Simulation summary

formula	case	method	remark	result
Sn at the Cu(111)/TiN(111) coincidence interface with Ti-terminated TiN	one solute atom per 0.66 nm², matched at 4:3 surface cells, rotated by 30°, TiN strained by -2.4% and -2.4%	r2SCAN meta-GGA	not checked against measurements; an idealized interface, with no sites tried inside the TiN; the conductor would break within itself first	free-surface segregation energy from a substitutional site in bulk Cu (negative if bound) (solute on the TiN fracture surface) -1.43 eV
Cl segregant at the N-terminated Cu(111)/WC-type TaN(0001) coincidence interface	one solute atom per 0.66 nm², matched at 4:3 surface cells, rotated by 30°, TaN strained by -0.6% and -0.6%	r2SCAN meta-GGA	not checked against measurements; an idealized interface, with no sites tried inside the TaN; the fracture surfaces are metastable; the host has moments that may be an artifact	free-surface segregation energy from a substitutional site in bulk Cu (negative if bound) (solute on the TaN fracture surface) -5.39 eV
F segregant at the coincidence interface between Cu(111) and β-Si3N4(0001)	one solute atom per 0.50 nm², matched at 9:1 surface cells, rotated by 0°, Si3N4 strained by -0.3% and -0.3%	r2SCAN meta-GGA	not checked against measurements; an idealized interface, with no sites tried inside the Si3N4; the conductor would break within itself first; the fracture surfaces are metastable	free-surface segregation energy from a substitutional site in bulk Cu (negative if bound) (solute on the Cu fracture surface) -2.90 eV
Cl at the Σ9 (114)[1-10] symmetric tilt grain boundary in fcc Cu	one solute atom per 1.08 nm²	r2SCAN meta-GGA	not checked against measurements	free-surface segregation energy from a substitutional site in bulk Cu (negative if bound) (solute left where the cleavage finds it) -3.04 eV
cobalt segregated at the Cu(111)∥C-terminated 3C-SiC(-1-1-1) coincidence interface	one solute atom per 0.72 nm², matched at 13:9 surface cells, rotated by 13.9°, SiC strained by -1.4% and -1.4%	r2SCAN meta-GGA	not checked against measurements; an idealized interface, with no sites tried inside the SiC; may not be fully relaxed; includes a transfer of charge that parted faces wouldn't have	free-surface segregation energy from a substitutional site in bulk Cu (negative if bound) (solute on the SiC fracture surface) -0.28 eV
Co at the coincidence boundary between Cu (111) and Ru (0001)	one solute atom per 0.72 nm², matched at 13:12 surface cells, rotated by 16.1°, Ru strained by -2.7% and -2.7%	r2SCAN meta-GGA	not checked against measurements; an idealized interface, with no sites tried inside the Ru; the conductor would break within itself first	free-surface segregation energy from a substitutional site in bulk Cu (negative if bound) (solute on the Ru fracture surface) 0.55 eV
Zn at the coincidence interface of Cu(111) with bcc Ta(110)	one solute atom per 0.78 nm², matched at 14:10 surface cells, rotated by 10.2°, Ta strained by 3.1% and -2.7%	r2SCAN meta-GGA	not checked against measurements; an idealized interface, with no sites tried inside the Ta; the conductor would break within itself first	free-surface segregation energy from a substitutional site in bulk Cu (negative if bound) (solute on the Ta fracture surface) 0.03 eV
Ti at the coincidence interface of Cu(111) with N-terminated wurtzite AlN(000-1)	one solute atom per 0.72 nm², matched at 13:9 surface cells, rotated by 13.9°, AlN strained by -2.2% and -2.2%	r2SCAN meta-GGA	not checked against measurements; an idealized interface, with no sites tried inside the AlN; the fracture surfaces are metastable; the conductor would break within itself first; includes a transfer of charge that parted faces wouldn't have	free-surface segregation energy from a substitutional site in bulk Cu (negative if bound) (solute on the AlN fracture surface) -6.00 eV
Cl at the coincidence interface of Cu(111) with Ti(0001)	one solute atom per 0.66 nm², matched at 4:3 surface cells, rotated by 30°, Ti strained by -0.6% and -0.6%	r2SCAN meta-GGA	not checked against measurements; an idealized interface, with no sites tried inside the Ti; a lower, rearranged form isn't counted; the conductor would break within itself first	free-surface segregation energy from a substitutional site in bulk Cu (negative if bound) (solute on the Cu fracture surface) -3.80 eV
interfacial S in a coherent heterostructure of Cu(111) and two h-BN layers	one solute atom per 0.66 nm², matched at 1:1 surface cells, rotated by 0°, BN strained by 0.7% and 0.7%	r²SCAN+rVV10	not checked against measurements; an idealized interface, with no sites tried inside the BN	free-surface segregation energy from a substitutional site in bulk Cu (negative if bound) (solute on the Cu fracture surface) -2.19 eV
Mn at the coincidence interface of Cu(111) with Ta-terminated trigonal Ta2N(0001)	one solute atom per 0.72 nm², matched at 13:9 surface cells, rotated by 13.9°, Ta2N strained by -1.2% and -1.2%	r2SCAN meta-GGA	not checked against measurements; an idealized interface, with no sites tried inside the Ta2N; the conductor would break within itself first	free-surface segregation energy from a substitutional site in bulk Cu (negative if bound) (solute on the Cu fracture surface) -0.11 eV